1. clean TiN(100) versus amorphous SiO2 with a surface OH density of 4.1 per nm², initial uptake of Mo(C6H6)2 after the inhibitor butanethiol (100 Pa; a layer with a one-molecule gap in each cell wherever it stays), gas-phase precursor at a pressure of 10 Pa: transition-state theory on r²SCAN+rVV10 (no better than guessing on published processes) (remark: this method missed its lab check on sticking probabilities; first steps on ideal surfaces, not a film's selectivity; one patch of a glass that a learned potential made; the limits are for a further step that takes 1 s or no time; the slab has a lower form; this approach missed its lab check on selectivity; uptake on SiO2 may be too low; uptake on TiN(100) is rough) lower-bound log₁₀ uptake-rate ratio, TiN(100)/SiO2, at 150 °C -34.4, lower-bound log₁₀ uptake-rate ratio, TiN(100)/SiO2, at 250 °C -27.7, lower-bound log₁₀ uptake-rate ratio, TiN(100)/SiO2, at 350 °C -23.2, log10 of the TiN(100)/SiO2 uptake rate ratio, upper limit, at 150 °C -31.4, log10 of the TiN(100)/SiO2 uptake rate ratio, upper limit, at 250 °C -22.7, log10 of the TiN(100)/SiO2 uptake rate ratio, upper limit, at 350 °C -16.8
2. Si2Cl6 adsorbed on Si(111), with one H on each top Si atom, coverage 0.87 per nm², intact: r²SCAN+rVV10 (remark: not checked against measurements) binding energy to the surface (negative if bound) -0.31 eV